DFT results

Crystal, Space group, Method, Magnetization M [Bohr magnetons per atom]
CsNaPO3F, P21/m, r2SCAN meta-GGA, 0.00
cubic RuPo2, No. 205, r2SCAN meta-GGA, 0.00
rhombohedral magnesium nickel germanide (Mg2Ni3Ge), No. 166, r2SCAN meta-GGA, 0.00
tetragonal lutetium bismuth thorium oxide (Lu2BiThO4), No. 123, r²SCAN+rVV10, 0.00